Computed values

Calculations on TiNbMoRu4Ag (No. 99) ((2,2) superlattice) with rSCAN yield a density of states within about 0.4 eV of the Fermi level of 0.503 states/eV per atom. With PBEsol, we obtain for Ta2NiRh (No. 10) ((4,4) superlattice) a volume of 14.7 Å³ per atom.